Simulation summary

According to r2SCAN+rVV10, the bismuth indium selenide Bi4InSe7 in No. 164 has a mean Bi Bader volume of 24.5 Å3, a mean In Bader volume of 20.0 Å3 and a mean Se Bader volume of 31.7 Å3.

According to r2SCAN, the La-Au-Al compound LaAu2Al5 in No. 71 has a mean La Bader volume of 22.8 Å3, a mean Au Bader volume of 35.2 Å3 and a mean Al Bader volume of 12.2 Å3.

At the r2SCAN level, Li3ZnGa in P21/m shows a mean Li Bader volume of 3.8 Å3, a mean Zn Bader volume of 30.6 Å3 and a mean Ga Bader volume of 32.5 Å3.

According to r2SCAN+rVV10, the potassium thallium indium iodide K3Tl2InI6 in No. 12 has a mean K Bader volume of 22.8 Å3, a mean Tl Bader volume of 34.2 Å3, a mean In Bader volume of 33.3 Å3 and a mean I Bader volume of 56.8 Å3.